DFT results

CoAuAgSn2 (P3m1), spins alternating (0001) planes
functional: DFT (PBEsol)
mean atomic volume: 18.6 A^3/atom

Ca2Zn4S5Te (P3)
functional: r2SCAN meta-GGA
ρ_calc: 3.570 g cm⁻³
average distance from each atom to its closest neighbor: 2.418 Å
lattice constant a: 7.215 Å
c-axis length: 6.495 Å
mean first-shell distance ⟨R⟩ for the Ca site: 2.664 Å

K3Au2Br5 (I4/mmm)
functional: r2SCAN meta-GGA
calculated E_gap: 0.29 eV

stannite-type Cu2CdSiTe4, +2.4% biaxial strain in the (110) plane, other dimensions held
functional: r2SCAN meta-GGA
hole conductivity effective mass (directional harmonic mean): 0.192 m_e
strain-induced change in total energy: 11.54 meV/atom
average in-plane normal stress (+ tensile, − compressive): 2.672 GPa

C4H12Cl2PtS2 (P2_1/c), at 1 GPa
functional: ωB97X
calculated E_gap: 9.17 eV

Fe6CN2 (P-31m), at 10 GPa
functional: DFT (PBEsol)
lattice constant a: 4.601 Å
c-axis length: 4.282 Å
ρ_calc: 7.933 g cm⁻³
average distance from each atom to its closest neighbor: 1.871 Å
smallest first-neighbour distance of nitrogen: 1.870 Å
maximum first-shell N–neighbour separation r_max: 1.870 Å

NbRu3 (I4/mmm), -2.4% uniaxial strain along [001]
functional: MS1
density of states within about 0.2 eV of the Fermi energy: 1.035 states/eV per atom
mean Fermi speed: 4.549 10⁵ m/s
strain-induced change in total energy: 7.422 meV/atom
uniaxial stress (tension positive): -6.300 GPa

TiAu2Zn (P4/mmm)
functional: r2SCAN meta-GGA
density of states within about 0.2 eV of the Fermi energy: 0.499 states/eV per atom
mean Fermi speed: 6.019 10⁵ m/s
spin polarization near the Fermi level: 33.19 %
largest on-site spin moment: 0.913 μ_B